Simulation summary

Crystal; Symmetry; Case; experiment; Functional; Remark; Result
Ba2InGaO5; Cm, no. 8; (001) biaxial strain, ε = +0.5%; -; r2SCAN; -; "direction-averaged hole mass m_h (harmonic mean) 3.456 m₀; energy difference ΔE with respect to the unstrained lattice 0.319 meV/atom; mean in-plane stress σ_∥ (positive = tensile) 0.754 GPa"
MnAl12; Im-3; +0.75% biaxial strain in the (001) plane; -; PBEsol; -; calculated VBM–CBM gap 0.0 eV
Zr2Ti2Fe2As3; Ima2, no. 46; -; -; r2SCAN; -; calculated VBM–CBM gap 0.0 eV
Sr2Zn3Al5; P-4m2; +3% biaxial strain in the (110) plane; -; HSE06; -; DOS within ~0.2 eV of E_F 0.314 states/eV per atom
CuRhNi2Al2; Amm2, no. 38; -; -; r2SCAN; -; DOS within ~0.2 eV of E_F 0.459 states/eV per atom
Ta4SnC2As; P-6m2; +2.4% biaxial strain in the (0001) plane; -; r2SCAN; -; "unit cell dimension a 3.379 Å; lattice constant c 12.41 Å; density 12.74 g/cm3; average nearest-neighbor distance ⟨d_NN⟩ 2.372 Å; shortest As–neighbor distance in the first coordination shell 2.664 Å; longest As–X distance (X = first-shell neighbor) 2.664 Å"
PbSnZnSe3; I4mm, no. 107; -; -; SevenNet-0 (machine-learned potential); without LO-TO splitting; ω_max(Γ) 178 cm⁻¹
Sc2Zr3N4; P-3m1, no. 164; -; -; rSCAN; -; calculated VBM–CBM gap 0.0 eV
PtRu5Al6; Cmmm, no. 65; -; -; PET-OMat-S (machine-learned potential); -; V/N 14 Å^3/atom
CaIrP; Pmc21, no. 26; -; -; PBEsol; -; ΔE_f -0.9 eV atom⁻¹
FePt3; P4/mmm; -; FePt3 (disordered fcc, Fm-3m): saturation moment per atom 1 μB (disordered by cold working, low temperature); LDA (VWN); -; net magnetic moment μ 0.0 μ_B/atom
AuPd4In; Cmmm; -; -; r2SCAN+rVV10; -; DOS within ~0.2 eV of E_F 0.378 states/eV per atom